Computed values

Task: estimate the DFT-PBEsol result for a Hg substitutional on In (site 1 of 2) in InGaAlN3 (P3m1, No. 156) (1-in-6 replacement).
Answer: energy of substitution 2.9 eV